First-principles data

crystal  symmetry  case  functional  remark  substitution energy [eV]
tetragonal Mg<sub>2</sub>HfIn  #123  substitutional Cd impurity at the In site, site fraction 1/8  PBEsol  -  0.47
orthorhombic CaCu<sub>2</sub>O<sub>3</sub>  #59  substitutional In impurity at the Ca site, site fraction 1/8  HSE06  doubtful: it includes the strain energy of another functional's geometry  3.04
tetragonal SrNiSn<sub>3</sub>  #107  substitutional Zr impurity at the Sr site, site fraction 1/5  r2SCAN  -  2.29
Co2ZrSi2  I4/mmm  Au substituting for Co, 1 in 10  r2SCAN+rVV10  -  1.61
TaW3Se5Te3  P3m1  As substituting for Se (site 1 of 5), 1 in 15  rMS-RPBEl  doubtful: it includes the strain energy of another functional's geometry  1.29
Hf2S  P63/mmc  Re substituting for Hf, 1 in 16  PET-MAD-S 1.6 (machine-learned potential)  -  1.97
monoclinic Rb<sub>2</sub>Ag<sub>2</sub>ZrSe<sub>2</sub>Te<sub>2</sub>  #5  substitutional K impurity at the Rb site, site fraction 1/8  r2SCAN+D3(BJ)  doubtful: it includes the strain energy of another functional's geometry  0.13
In7P6Sb  Cm  Cd substituting for In (site 5 of 7), 1 in 21  r2SCAN+rVV10  doubtful: it includes the strain energy of another functional's geometry  0.31
hexagonal BaTiO<sub>3</sub>  #194  substitutional Sc impurity at the Ti site (site 1 of 2), site fraction 1/6  optB86b-vdW  doubtful: it includes the strain energy of another functional's geometry  1.16
orthorhombic CuMnRhSe<sub>4</sub>  #74  substitutional As impurity at the Se site (next to 1 Cu, 2 Mn and 1 Rh), site fraction 1/16  r2SCAN  not the ground state  0.86
monoclinic ordered Ga<sub>0.5</sub>Al<sub>0.5</sub>As<sub>0.875</sub>Sb<sub>0.125</sub>  #8  substitutional In impurity at the Al site (site 4 of 4), site fraction 1/8  HSE06  -  0.62
hexagonal CaCo<sub>3</sub>B<sub>2</sub>  #191  substitutional Lu impurity at the Ca site, site fraction 1/6  PBEsol  -  -1.04
tetragonal SnGe<sub>2</sub>  #141  substitutional Al impurity at the Sn site, site fraction 1/10  HSE06  -  0.14
wolframite InTaO<sub>4</sub>  #13  substitutional Ir impurity at the Ta site, site fraction 1/4  r2SCAN  -  9.10
Pd2SeS3  P21  As substituting for Se, 1 in 4  LDA  doubtful: it includes the strain energy of another functional's geometry  -0.41
Ag2CuSnSe4  I-4, No. 82  substitutional iron impurity at the copper site (Fe(Cu)), site fraction 1/4  r2SCAN+rVV10  doubtful: it includes the strain energy of another functional's geometry  -0.50
Ti2InN  R-3m  Ga substituting for In, 1 in 7  r2SCAN  -  -0.28
monoclinic ordered Sn<sub>0.0625</sub>Ge<sub>0.75</sub>Si<sub>0.1875</sub>  #6  substitutional Al impurity at the Ge site (site 9 of 12), site fraction 1/24  MACE-MPA-0 (machine-learned potential)  -  0.25
rhombohedral Si<sub>7</sub>CGe<sub>6</sub>  #146  substitutional B impurity at the Si site (site 2 of 3), site fraction 1/14  SevenNet-l3i5 (machine-learned potential)  -  0.90
YVO4  I41/amd  Se substituting for V, 1 in 6  BEEF-vdW  doubtful: it includes the strain energy of another functional's geometry  7.82
rhombohedral ordered Ga<sub>0.875</sub>Al<sub>0.125</sub>P<sub>0.25</sub>As<sub>0.75</sub>  #160  substitutional Zn impurity at the Ga site (site 4 of 7), site fraction 1/21  PBEsol  doubtful  0.69
rock salt MgSe  #225  substitutional Hf impurity at the Mg site, site fraction 1/16  PBEsol  doubtful  2.06
cubic Ba<sub>2</sub>WInO<sub>6</sub>  #225  substitutional Ca impurity at the Ba site, site fraction 1/8  r2SCAN  -  0.90
orthorhombic ordered Ga<sub>0.5</sub>Al<sub>0.5</sub>Sb  #21  substitutional As impurity at the Sb site, site fraction 1/16  HSE06  doubtful: it includes the strain energy of another functional's geometry  -0.08
orthorhombic FrHPo  #38  substitutional S impurity at the Po site, site fraction 1/12  mBEEF  doubtful: it includes the strain energy of another functional's geometry  0.21
Hf5S6Te4  P3m1  Se substituting for S (site 2 of 6), 1 in 18  HSE06+D3(BJ)  doubtful: it includes the strain energy of another functional's geometry  0.44
NbAu  Cmme  W substituting for Nb, 1 in 16  r2SCAN  -  0.76
AuAg2  Immm  Cu substituting for Au, 1 in 9  r2SCAN  -  0.54
A-site-ordered perovskite Al4Mn3YO12  -  zinc incorporated on the manganese sublattice, site fraction 1/6  PBEsol  not the ground state  1.86
tetragonal ThFe<sub>2</sub>Ge<sub>2</sub>  #139  substitutional Bi impurity at the Ge site, site fraction 1/10  r2SCAN+rVV10  -  1.98
monoclinic Y<sub>2</sub>Ru<sub>2</sub>BSi<sub>2</sub>  #12  substitutional C impurity at the B site, site fraction 1/4  PET-MAD-S 1.6 (machine-learned potential)  -  0.12
trigonal V<sub>3</sub>MnGa<sub>2</sub>C<sub>2</sub>  #156  substitutional Ti impurity at the Mn site, site fraction 1/4  SevenNet-0 (machine-learned potential)  -  -1.92